Simulation summary

Ba2GaSnAs (P21/m) by PBEsol (remark: without LO-TO splitting) => top zone-centre optical mode 257 cm⁻¹
YSc2Zn (P4/mmm), neutral Y_Zn defect, 32-atom host supercell, chemical potentials taken from the elemental phases by HSE06 (remark: doubtful: it includes the strain energy of another functional's geometry) => formation enthalpy 1.94 eV